HfZrS4 (space group C2/m), sheet, 1 layer | r2SCAN+D3(BJ) | valence band maximum below the vacuum level 6.74 eV
Cd1 Hg1 Te2 (space group R3m), (11$\bar{2}$0) facet, 9.2 Å film | rVV10 | valence band maximum below the vacuum level 5.09 eV